[rev-vdW-DF2] an adatom of Na on free-standing monolayer 1T-PtSe2: stable charge state at midgap Fermi level = 1 e
[DFT-HSE06] an adatom of Ta on free-standing monolayer 2H-WSe2: stable charge state at midgap Fermi level = 0.00 e, most positive stable charge state = 1 e, q_min (stable charge states) = -1 e
[r²SCAN+rVV10] Ga-substitutional Zn in freestanding ML GaS: stable charge state at midgap Fermi level = -1 e
[r²SCAN+rVV10] substrate-free 1L 2H-WS₂ containing an intralayer Ti interstitial: stable charge state at midgap Fermi level = 0.00 e